First-principles data

Calculations on a single substitutional Mn impurity in the surface plane of Ir(111) with r2SCAN+rVV10 on rescaled rev-vdW-DF2 geometries (remark: the same calculation in rev-vdW-DF2 missed its lab check on pure metals) yield an E_f(Mn_Ir) referenced to a free Mn atom and solid Ir of -4.60 eV and a segregation energy relative to the equivalent site 4.4 Å below the surface (negative if this site is favored) of -0.26 eV.
With RPBE on rescaled rev-vdW-DF2 geometries, we obtain for Cu in place of one Ta atom 3.7 Å below the N-terminated ε-TaN(10-11) surface (remark: the same calculation in rev-vdW-DF2 missed its lab check on pure metals) a Cu_Ta defect formation energy with chemical potentials from solid Cu and solid Ta of 4.12 eV.
With BEEF-vdW on rescaled rev-vdW-DF2 geometries, we obtain for W substituting for one Mo atom at a depth of 1.7 Å in Si-terminated hexagonal MoSi2(10-11) (remark: the same calculation in rev-vdW-DF2 missed its lab check on pure metals) a W_Mo defect formation energy with chemical potentials from solid W and solid Mo of 0.50 eV and a segregation energy relative to the equivalent site 4.6 Å below the surface (negative if this site is favored) of 0.00 eV.
Calculations on substitutional As at a site 5.2 Å below the Rh(110) surface with BEEF-vdW on rescaled rev-vdW-DF2 geometries (remark: the same calculation in rev-vdW-DF2 missed its lab check on pure metals) yield a reaction energy of As-for-Rh substitution by AsH3 gas, with 3/2 H2(g) and solid Rh as by-products of -0.94 eV.
Calculations on H_Al in NiAl(110) (Al/Ni-terminated, site depth 2.1 Å) (H sits at the side of the vacancy, whose formation is included) with r2SCAN+rVV10 on rescaled rev-vdW-DF2 geometries (remark: the same calculation in rev-vdW-DF2 missed its lab check on pure metals) yield a substitution energy (H taken from gaseous ½ H2, Al returned to solid Al) of 2.70 eV and a segregation energy relative to the equivalent site 4.2 Å below the surface (negative if this site is favored) of -0.10 eV.
With RPBE on rescaled rev-vdW-DF2 geometries, we obtain for substitutional Ge at a top-layer Si site of the Si-terminated IrSi(011) surface (unit cell with b < a < c) (remark: the same calculation in rev-vdW-DF2 missed its lab check on pure metals) a Ge_Si defect formation energy with chemical potentials from solid Ge and solid Si of 0.32 eV and a segregation energy relative to the equivalent site 4.5 Å below the surface (negative if this site is favored) of -0.52 eV.
With rev-vdW-DF2, we obtain for substitutional B at a site 4.2 Å below the Ru(0001) surface (remark: this method missed its lab check on pure metals) a reaction energy of B-for-Ru substitution by BH3 gas, with 3/2 H2(g) and solid Ru as by-products of 0.97 eV.
With r2SCAN+rVV10 on rescaled rev-vdW-DF2 geometries, we obtain for Sc in place of one Si atom 0.6 Å below the Si-terminated C54-TiSi2(111) surface (axes a < b < c) (remark: the same calculation in rev-vdW-DF2 missed its lab check on pure metals; the clean surface is partly reconstructed; metastable, as a structure with a displaced host atom lies over 1 eV lower) a Sc_Si defect formation energy with chemical potentials from solid Sc and solid Si of 0.63 eV and a segregation energy relative to the equivalent site 4.4 Å below the surface (negative if this site is favored) of -0.34 eV.
Calculations on F in place of one Si atom 2.5 Å below the Ni/Si-terminated NiSi(111) surface (axes b < a < c) with rev-vdW-DF2 (remark: this method missed its lab check on pure metals) yield a substitution energy ΔE_sub (F source: HF gas minus 0.5 H2, Si sink: solid Si) of 2.78 eV and a segregation energy relative to the equivalent site 4.9 Å below the surface (negative if this site is favored) of 0.08 eV.
Calculations on Ru in place of one Si atom 4.1 Å below the Si-terminated NbSi2(10-12) surface with r2SCAN+rVV10 on rescaled rev-vdW-DF2 geometries (remark: the same calculation in rev-vdW-DF2 missed its lab check on pure metals) yield a Ru_Si defect formation energy with chemical potentials from solid Ru and solid Si of 1.96 eV.
With RPBE on rescaled rev-vdW-DF2 geometries, we obtain for a single Hf-for-Ti substitution 1.3 Å under the terminating Al plane of Al3Ti(110) (remark: the same calculation in rev-vdW-DF2 missed its lab check on pure metals) a Hf_Ti defect formation energy with chemical potentials from solid Hf and solid Ti of 0.09 eV.
With r2SCAN+rVV10 on rescaled rev-vdW-DF2 geometries, we obtain for substitutional In at a site 3.0 Å below the Mo(100) surface (remark: the same calculation in rev-vdW-DF2 missed its lab check on pure metals) a reaction energy of In-for-Mo substitution by InH3 gas, with 3/2 H2(g) and solid Mo as by-products of -1.21 eV and a segregation energy relative to the equivalent site 4.6 Å below the surface (negative if this site is favored) of -0.42 eV.
With rev-vdW-DF2, we obtain for Nb-substituted CoSi2(111) (Si-terminated, one Si → Nb, site depth 1.5 Å) (remark: this method missed its lab check on pure metals; the thin clean slab is slightly more stable with its upper planes slid) a Nb_Si defect formation energy with chemical potentials from solid Nb and solid Si of 0.49 eV and a segregation energy relative to the equivalent site 6.1 Å below the surface (negative if this site is favored) of 0.05 eV.
Calculations on substitutional Ga at a site 2.1 Å below the Cu(111) surface with BEEF-vdW on rescaled rev-vdW-DF2 geometries (remark: the same calculation in rev-vdW-DF2 missed its lab check on pure metals) yield a reaction energy of Ga-for-Cu substitution by GaH3 gas, with 3/2 H2(g) and solid Cu as by-products of -1.64 eV and a segregation energy relative to the equivalent site 4.1 Å below the surface (negative if this site is favored) of 0.07 eV.
Calculations on F-doped ferromagnetic Ni(111) (one Ni site substituted, 4.0 Å below the surface) with BEEF-vdW on rescaled rev-vdW-DF2 geometries (remark: the same calculation in rev-vdW-DF2 missed its lab check on pure metals) yield an E_sub (F from HF(g) − ½ H2(g), Ni to FM bulk Ni) of 2.93 eV.
Calculations on substitutional Zn at a site 4.7 Å below the Al(111) surface with rev-vdW-DF2 (remark: this method missed its lab check on pure metals) yield a Zn_Al defect formation energy with chemical potentials from solid Zn and solid Al of 0.11 eV.